| Crystal | Symmetry | Case | Functional | Remark | Result |
|---|---|---|---|---|---|
| NbPt2 | Immm, orthorhombic | cadmium incorporated on the platinum sublattice (Cd(Pt)), site fraction 1/18 | LAK | - | average DOS within approximately ±0.4 eV of the Fermi level 0.506 states/eV per atom |
| CoNiTiZn | F-43m, cubic | - | r²SCAN | - | average DOS within approximately ±0.4 eV of the Fermi level 0.729 states/eV per atom |
| Sr2Rh2Ga3 | C2/m | - | LDA | - | average DOS within approximately ±0.4 eV of the Fermi level 0.461 states/eV per atom |
| Au4Mg3Pd2Zn3 | Imm2, orthorhombic | - | r²SCAN | - | average DOS within approximately ±0.4 eV of the Fermi level 0.279 states/eV per atom; Voigt–Reuss–Hill shear modulus 25.85 GPa; VRH Young's modulus 72.25 GPa; maximum zone-centre vibrational frequency of the computational cell 274.6 cm^-1; Poisson's ratio ν_H in the Hill approximation 0.397; longitudinal sound velocity v_l (polycrystalline) 3.700 km/s |
| LaSi (lanthanum monosilicide) | Cmcm, orthorhombic | - | GGA-PBEsol | - | average DOS within approximately ±0.4 eV of the Fermi level 0.683 states/eV per atom; Voigt–Reuss–Hill shear modulus 46.47 GPa; VRH Young's modulus 114.2 GPa; Poisson's ratio ν_H in the Hill approximation 0.229; longitudinal sound velocity v_l (polycrystalline) 4.847 km/s; polycrystalline transverse sound velocity 2.874 km/s |
| NS15Sc8Sn4 | I4/mmm, tetragonal | - | SCAN | doubtful: the average over energy may be far from the value at the Fermi level itself, and can even change the other way | average DOS within approximately ±0.4 eV of the Fermi level 0.260 states/eV per atom |
| Au2BaY | P4/mmm, tetragonal | copper incorporated on the gold sublattice (Cu(Au)), site fraction 1/16 | GGA-PBEsol | - | average DOS within approximately ±0.4 eV of the Fermi level 0.726 states/eV per atom |
| InPd3 | Pm-3m, cubic | - | SOGGA | - | average DOS within approximately ±0.4 eV of the Fermi level 0.765 states/eV per atom |